Computed values

We ran r2SCAN meta-GGA on ZrNiGe2 [P4/nmm, No. 129] and found that its reflectance at 589 nm is 52.73 %, its refractive index at 589 nm is 3.051, its extinction coefficient at 589 nm is 3.067, its refractive index at 193 nm is 1.702 and its extinction coefficient at 193 nm is 2.317.